BaCaCdAs2 in Cmc21; HISS; effective mass of electrons: 0.33 m_0
Mo2S2SeTe in C2/m, ultrathin sheet, 1-layer slab; rVV10; effective mass of electrons: 0.59 m_0
BiSbSeTe2 in Cm, ultrathin sheet, 1-layer slab; HISS; effective mass of electrons: 0.11 m_0
ZrPbO4 in I41md; PBEsol; effective mass of electrons: 0.27 m_0
SbAt3 in R-3, ultrathin sheet, 3 layers thick; optB88-vdW; effective mass of electrons: 0.26 m_0
AlCrSe3 in P21/m, ultrathin sheet, 1-layer slab; LDA; effective mass of electrons: 0.70 m_0
B1 magnesium telluride; LAK (remark: doubtful); effective mass of electrons: 0.22 m_0
YHBrI in P-3m1, sheet, 1 layer; r2SCAN+rVV10; effective mass of electrons: 2.39 m_0
BeLiNaGeSe4 in I-4; PBEsol; effective mass of electrons: 0.66 m_0
GaAl3Hg2Se4 in Cm; LDA (remark: doubtful); effective mass of electrons: 0.24 m_0
Zn2Si2PSb2As in C2; PBEsol+D3(BJ); effective mass of electrons: 0.11 m_0
Ga2TeSe in Pnma, sheet, 1 layer; r2SCAN+D3(BJ); effective mass of electrons: 0.20 m_0
CuYOS in P4/nmm; r2SCAN; effective mass of electrons: 0.36 m_0
Pb4Ca2Se3S3 in Pmmm; LAK; effective mass of electrons: 0.34 m_0
Ga2Si2O7 in C2/m; PBEsol; effective mass of electrons: 0.37 m_0
Ta2MnF12 in P-1; rVV10 (remark: doubtful); effective mass of electrons: 3.34 m_0
MoScO4F in C2/m; PBEsol (remark: doubtful); effective mass of electrons: 1.68 m_0
Pb4O2SBr2 in C2/m, sheet, 2 layers; vdW-DF-cx; effective mass of electrons: 0.28 m_0
PbAt2 in R-3m, ultrathin sheet, 1-layer slab; LDA; effective mass of electrons: 0.19 m_0
ZrHf3Se8 in P1; rev-vdW-DF2; effective mass of electrons: 0.64 m_0
GeSSe in Pccm; MN15-L; effective mass of electrons: 0.54 m_0
Ag4Sr2TeS3 in Amm2; BEEF-vdW; effective mass of electrons: 0.14 m_0
Ag3ScP2O8 in C2/m; vdW-DF-cx; effective mass of electrons: 0.48 m_0
In2AlSi3C3N3 in P31m; PBEsol; effective mass of electrons: 0.28 m_0